Calculated properties

| formula | space group | system | method | remark | result |
|---|---|---|---|---|---|
| tetragonal Ca2TbMgMn3As3O3 | P4/nmm, #129 | - | r2SCAN meta-GGA | - | in-plane strain for the best match to the Fe(001) substrate without symmetry breaking 1.4 %; minimum coincidence cell area A_min on Fe(001) (misfit ≤ 2%) 16 Å²; ε_misfit for the best simple lattice match to Fe(001) without symmetry breaking 1.4 %; epitaxial strain on Fe(001) (best simple match) 1.4 % |
| tetragonal Ca3ZnZr2Ti2O12 | P42, #77 | - | r2SCAN meta-GGA | - | net magnetic moment μ 0.00 μB per atom |
| NiB(010) [Cmcm] contact to InSe(0001) [P63/mmc] | - | - | r2SCAN+rVV10 with HSE06 band edges | this method failed a lab check: a barrier's change between two metals on one substrate | electron injection barrier 0.0300 eV; hole injection barrier 1.09 eV |
| Th2Hf2Cu2O | I4/mmm | - | r2SCAN meta-GGA | - | bulk modulus B_0 100 GPa |
| TiAl(101) on Al-ended LiAlO2(101) (γ-LiAlO2 structure) | - | - | r2SCAN+rVV10 | this method failed a lab check: a work of adhesion's change between two substrates | work of separation W_sep 2.01 J/m^2; min(W_sep, 2γ_metal) 2.01 J/m^2; wetting angle θ 91.2 ° |
| P4/mcc TaTe4(100) on P42/mnm SnO2(110) | - | - | r2SCAN+rVV10 | this method failed a lab check: work of separation | work of separation W_sep 0.641 J/m^2 |
| NaSb0.75Ta0.25O3/PbTiO3, pseudomorphic on NdGaO3(001) | - | - | a dielectric-dependent hybrid+SOC | this method failed a lab check: barrier for electrons | conduction band offset (PbTiO3 relative to NaSb0.75Ta0.25O3) -0.205 eV |
| CuI(110) [F-43m] grown on RbNdSe2(10-14) [R-3m] | - | - | r2SCAN+rVV10 | - | work of separation W_sep 0.492 J/m^2; closest atomic contact across the interface 2.27 Å; dipole-induced potential shift at the interface 1.57 eV |
| CaF2(111) [Fm-3m]/RbF(100) [Fm-3m] | - | - | r2SCAN+rVV10 with HSE06 band edges | - | valence band offset (CaF2 relative to RbF) -0.443 eV; conduction band offset (CaF2 relative to RbF) 1.31 eV |
| Mn3Fe3Co2Ni4 | P4/mmm | - | r2SCAN meta-GGA | - | V/N 11.9 A^3/atom |
| tetragonal Nb2Ru2Ir | I4/mmm, #139 | - | r2SCAN meta-GGA | - | V/N 15.4 A^3/atom |
| Al(100) [Fm-3m] grown on KTaO3(100) [Pm-3m] | - | - | r2SCAN+rVV10 | this method failed a lab check: work of separation | work of separation W_sep 0.601 J/m^2 |
| MgSiN2(010) [Pna21]/4H SiC(11-20) | - | - | r2SCAN+rVV10 with HSE06 band edges | - | valence band offset (MgSiN2 relative to SiC) -1.91 eV; conduction band offset (MgSiN2 relative to SiC) 0.540 eV |
| tetragonal Ga2Ti2O7 | I4/m, #87 | - | r2SCAN meta-GGA | - | net magnetic moment μ 0.00 μB per atom |
| SrZnO2(001) [Pnma]/MoSe2(0001) [P63/mmc] | - | - | r2SCAN+rVV10 with HSE06 band edges | - | valence band offset (SrZnO2 relative to MoSe2) -1.37 eV; conduction band offset (SrZnO2 relative to MoSe2) 1.08 eV |
| tetragonal Ta3Ru | P4/mmm, #123 | partner: MgO(001), face: (0 0 1) | r2SCAN meta-GGA | - | W_ad on MgO(001) (r2SCAN) 0.67 J/m^2 |